monoclinic ZrO₂, space group P21/c, doped with calcium (3.12% of cation sites) and containing 1.56% compensating oxygen vacancies, clamped to the polar phase's (001) plane at +1% biaxial strain, in its own lowest orientation, one quasi-random Zr31CaO63 cell | r²SCAN+rVV10 (remark: not checked against measurements) | smallest of the three pseudocubic lattice parameters: 5.115 Å | intermediate-length cell edge in the pseudocubic setting: 5.253 Å | longest pseudocubic axis: 5.326 Å
hydroxylated m-HfO₂(1̄11) (2.3 terminal OH and 2.3 μ-OH per nm²), band of the antisymmetric Hf-O stretch of O bonded to two Hf (mixed with the skeletal bend at Hf bonded to seven O; one mode per cell) at the reacting site before the step (O)2HfCl2* + H2O → (O)2HfCl(OH)* + HCl (earlier: HfCl4 binds at O-H and loses Cl as HCl, then the grafted group loses Cl as HCl to another O-H), 1.3 nm² cell | r²SCAN+rVV10 (remark: not checked against measurements) | absolute IR intensity A per cell (E-field perpendicular to the surface): 130 km/mol
InN (indium nitride) [P6₃mc, no. 186], intrinsic I_1 fault on the (0001) plane, with 2×10²⁰ free electrons per cm³ | r2SCAN (remark: not checked against measurements) | fault energy per unit area: 40.2 mJ/m²
acid–base equilibrium [Ru(C₂H₄NO₂)(H₂O)₄]²⁺ ⇌ H⁺ + [Ru(C₂H₄NO₂)(OH)(H₂O)₃]⁺ in aqueous medium, ligand, in any protonation state: glycinate | PBE0-D3(BJ)/SMD//B3LYP-D4 with no outer waters and a literature proton hydration energy (remark: the same calculation in ωB97M-V/SMD missed its lab check; the method's mean absolute error on like measurements is 4.1 log units) | −log₁₀ K_a (T = 25 °C): -1.0